## amorphous Si₂N₂O whose surface holds 1.7 NH₂, 3.4 OH and 3.4 NH per nm², following adsorption of 6.8 HF per nm², 1.18 nm² surface cell
r²SCAN+rVV10 results
remark: a rebuilt layer, which a real surface needn't reach; from a provisional projection; one patch of a glass that a learned potential made; the starting surface has a lower form
mean F-Si ICOHP (added F bonded to 1 Si): -8.88 eV
mean F-Si bond order ICOBI (added F bonded to 1 Si): 0.66